Calculated properties

compound & space group & method & static ε$_{r}$ \\
\hline
Li$_{2}$ZnSeS & P3m1, #156 & r2SCAN & 12.9 \\
Hf$_{7}$SnO$_{16}$ & I$\bar{4}$m2, #119 & PBEsol & 49.3 \\
HfTi$_{2}$O$_{6}$ & Pbcn, #60 & HSE06 & 42.7 \\
BaWO3F2 & Pm & r2SCAN & 15.8 \\
RbGdTi$_{2}$O$_{6}$ & Cmc2$_{1}$, #36 & HSE06 & 20.8 \\
Na$_{2}$B$_{4}$O$_{7}$ (sodium tetraborate) & I4$_{1}$cd, #110 & r2SCAN & 5.4 \\
Mg3Nb2O8 & P2/c & PBE0 & 20.4 \\
xenotime-type lutetium phosphate & - & r2SCAN & 8.8 \\